DFT results

L12 MnZn3 (space group No. 221)
functional: r2SCAN+SOC
orbital moment of Mn for a-axis magnetisation: 0.011 μB
orbital magnetic moment of manganese with spins along the b axis: 0.008 μB

cubic Cr3Rh (space group No. 223)
functional: r2SCAN+SOC
Cr orbital magnetic moment (spin quantization axis along [1 −1 −1]): -0.008 μB
Cr orbital magnetic moment (spin quantization axis along [110]): -0.008 μB

FeNi2 (space group C2/m)
functional: r2SCAN+SOC
orbital magnetic moment of iron with spins along the b axis: 0.053 μB
Fe orbital moment for magnetization along the c axis: 0.056 μB

tetragonal NbFeNiGa (space group No. 119)
functional: r2SCAN+SOC
orbital moment of Fe for a-axis magnetisation: 0.033 μB

monoclinic CoNi3Pt (space group No. 11)
functional: r2SCAN+SOC
μ_orb of Co (spins ∥ [1 0 0.24]): 0.078 μB
μ_orb of Pt (spins ∥ [1 0 0.24]): 0.114 μB
orbital magnetic moment of platinum with spins along the b axis: 0.127 μB

tetragonal Ca2FeCoB2 (space group No. 115)
functional: r2SCAN+SOC
Fe orbital moment for magnetization along the c axis: 0.017 μB
orbital moment of Fe for a-axis magnetisation: 0.050 μB

triclinic CrFe2Ni2 (space group No. 2)
functional: r2SCAN+SOC
μ_orb of Cr (spins ∥ [1 0.61 0.82]): -0.012 μB
μ_orb of Cr (spins ∥ [−0.62 1 0.28]): -0.008 μB

LaFe3Al9 (space group C2/m)
functional: r2SCAN+SOC
orbital magnetic moment of lanthanum with spins along the b axis: -0.003 μB
μ_orb of La (spins ∥ [1 0 0.86]): -0.008 μB

tetragonal CoPt12Ga3 (space group No. 123)
functional: r2SCAN+SOC
Co orbital moment for magnetization along the c axis: 0.052 μB
orbital moment of Co for a-axis magnetisation: 0.046 μB

orthorhombic La2Fe2Ga (space group No. 71)
functional: r2SCAN+SOC
μ_orb of Fe (spins ∥ [1 −0.13 0]): 0.046 μB
Fe orbital moment for magnetization along the c axis: 0.045 μB

FeCo6 (space group C2/m)
functional: r2SCAN+SOC
orbital magnetic moment of iron with spins along the b axis: 0.051 μB
Fe orbital magnetic moment (spin quantization axis along [3 0 −2]): 0.051 μB

tetragonal Mn2Fe4Ga2C (space group No. 123)
functional: r2SCAN+SOC
Mn orbital moment for magnetization along the c axis: 0.010 μB
Ga orbital moment for magnetization along the c axis: -0.002 μB
C orbital moment for magnetization along the c axis: -0.002 μB
orbital moment of Mn for a-axis magnetisation: 0.018 μB
orbital moment of Ga for a-axis magnetisation: -0.002 μB
orbital moment of C for a-axis magnetisation: -0.002 μB